Simulation summary

## rutile O$_2$Sn, N hopping between interstitial positions, singly positive, unpaired electrons: 2
CCSD(T) embedded in RPA+ results
remark: If the spin changes on the way, to 0 unpaired electrons, the barrier in r2SCAN could be as low as 1.06 eV; If the spin changes on the way, to 0 unpaired electrons, the barrier in HSE06 could be as low as 1.03 eV; this method missed its lab check
migration barrier (along [1 -1 0]): 1.43 eV

## trigonal P$_2$Pd$_3$S$_8$ in P$\bar{3}$m1, Li interstitial (Li$_{i}$)
DD-RSH-CAM results
remark: further charges may be stable
transition level above valence band (+1/0): 2.30 eV
transition level below conduction band (+1/0): 0.95 eV

## pyrochlore Ir$_2$O$_7$Y$_2$, Co at infinite dilution
DFT-r2SCAN results
remark: it replaces Ir
heat of solution at saturation: 0.17 eV
change of volume: -5.8 Å³ per solute atom
solute moment: 0.1 μB

## TiNbN2 in P4/mmm, dilute Al solute
DFT-r2SCAN results
remark: it replaces Nb
heat of solution at saturation: 0.21 eV
change of volume: -4.9 Å³ per solute atom

## wurtzite OZn in P6$_3$mc, S-Cl pair (SO–ClO)
DFT-r2SCAN results
lowest energy found relative to the nearest pair (charge +1, 4.56 Å apart): -0.07 eV

## Zn3P2S8 in P-4n2, Cl on S's site, site 8i at 0.03 0.24 0.37
r2SCAN with HSE06 band edges results
remark: further charges may be stable
zero phonon line (electron capture at charge 0): 1.74 eV
relaxation energy (electron capture at charge 0): 1.06 eV
mean phonon energy (electron capture at charge 0): 30 meV
lower bound on the Huang Rhys factor (electron capture at charge 0): 35.2
classical barrier to nonradiative capture (electron capture at charge 0): 0.11 eV
emission peak if radiative (electron capture at charge 0): 0.68 eV

## (0 1 0) orthorhombic BeCdS$_2$ surface in Pmc2$_1$, outermost layer Cd, subsurface S, from the bulk band edges
DFT-HSE06 results
ionization potential: 6.30 eV

## (0 0 1) monoclinic Ga$_2$In$_5$Mg$_5$ surface in C2/m, outermost layer half a plane of MgIn$_2$, subsurface Mg$_2$In
DFT-r2SCAN results
outer atoms move out from slab middle (In): -0.23 Å
outer atoms move out from slab middle (Mg): -0.08 Å

## rhombohedral ordered Mg$_{0.5}$Zn$_{0.5}$Se in R3m, Zn vacancy (VZn)
r2SCAN+rVV10 with HSE06 band edges results
unpaired electrons (charge +2): 0.00
unpaired electrons (charge -1): 1
unpaired electrons (charge -2): 0.00

## tetragonal B$_{24}$CMg$_2$ in P$\bar{4}$n2, B vacancy (VB), on the 8i (0.08, 0.33, 0.6) site
r2SCAN with HSE06 band edges results
emission width at 300 K (hole capture at charge -2): 0.37 eV

## rhombohedral ordered Mg$_{0.8}$Zn$_{0.2}$Se in R3m, Zn antisite on the Se site (ZnSe), Wyckoff position 3a (0, 0, 0.95)
DFT-HSE06 results
remark: further charges may be stable
transition level above valence band (+2/0): 2.14 eV
transition level below conduction band (+2/0): 0.91 eV

## (1 1 1) α-H$_2$NNa surface in Fddd, outermost layer H, subsurface H and N
DFT-r2SCAN results
surface energy: 0.20 J/m²